r2SCAN+rVV10//rev-vdW-DF2 predicts that CH₂OH adsorbed on RuAl(110) exposing both Al and Ru atoms (remark: the same calculation in rev-vdW-DF2 missed its lab check; the slab's lower magnetic state isn't used) has a formation energy referenced to gas-phase CH₄, H₂O and H₂ of 0.88 eV.
RPBE//rev-vdW-DF2 gives AlClI3 adsorbed on Al/Cu-terminated η2-CuAl(001) (axes b < c < a) (remark: the same calculation in rev-vdW-DF2 missed its lab check) an E_f (vs. Al(s), HCl(g), HI(g), H₂(g)) of -5.33 eV.
rev-vdW-DF2 predicts that CH₃CH₂O adsorbate on Ir(111) with a preadsorbed Me-amd density of 2.5 nm⁻² (1.61 nm² cell, Me-amd: N,N'-dimethylacetamidinate) (remark: this method missed its lab check on clean surfaces) has a formation energy referenced to gas-phase CH₄, H₂O and H₂ of 1.51 eV.
r²SCAN gives interstitial O near the interface of amorphous Al2O3 on amorphous InGaZn4O7 (4.4 Å into the amorphous Al2O3 from interface 1, bonded to 3 Al at charge +2, bonded to 4 Al at charge -2, Fermi level at the VBM of amorphous InGaZn4O7, against O2 molecules) (remark: one site in one model; the defect moves or rebonds away from this site; its depth differs with its charge; not checked against measurements) a defect formation energy E_f for q = +1 of 0.79 eV.